Simulation summary

crystal; case; functional; shortest F-Cu distance [Å]; Bader charge of the F solute [e]; expansion normal to the boundary, relative to the clean one [Å]
F in the core of the Σ13 (431)[-111] STGB in FCC Cu; substitutional (Cu replaced), solute loading 1.02 atoms per nm²; r2SCAN; 2.05; -0.78; -0.02